First-principles data

| crystal | symmetry | case | method | remark | result |
|---|---|---|---|---|---|
| wurtzite beryllium oxide | P6₃mc | B–H defect pair (B_Be–Hᵢ), charge 0, Cs symmetry, local vibrational mode: the 3rd highest of 3, a bend or wag of H across its bond to B | RPBE at r2SCAN's lattice | - | harmonic frequency 1633 cm-1 |
| monoclinic zirconia | P2₁/c | S replacing O, charge +1, spin 1/2, on the O site with 3 Zr at a mean 2.09 Å, about C1 symmetry, nucleus: Zr with 6 O at 2.07 to 2.20 Å and 1 S at 2.47 Å, 2.47 Å from the atom with the most spin | HSE06 hybrid DFT | this charge is never the stable one; the isotropic part is numerically unsure by about 3 MHz; the isotropic part lacks core polarization | A(⁹¹Zr) principal value (smallest in magnitude) 8.75 MHz; intermediate-magnitude principal value of the ⁹¹Zr hyperfine tensor 9.08 MHz; ⁹¹Zr hyperfine interaction tensor eigenvalue of greatest magnitude 10.8 MHz |
| Mo-for-Ni substitution at the Σ9 (221)[11̄0] STGB of CsCl-type NiAl | - | one solute atom per 0.74 nm² | DFT (PBEsol) | not checked against measurements; the cut leaves faces that lie above the crystal's plain ones | Rice-Wang ΔW_sep per solute, most favorable free-surface site on either side of the fracture (< 0 embrittling) 0.53 eV |
| Al₂O₃ (amorphous) on In₂O₃(001) (bixbyite) | - | Al atom (bonded to 4 O at 1.73 to 1.85 Å; 1.9 Å from the defect's centre; 0.9 Å into the amorphous Al2O3 from the interface) at an O vacancy (charge +2; 0.1 Å into the amorphous Al2O3 from the interface) in a stack | HSE06 hybrid DFT | one small model of the interface; includes a wider rearrangement of the stack | ground-state intrinsic atomic orbital charge q_IAO of Al 1.34 e |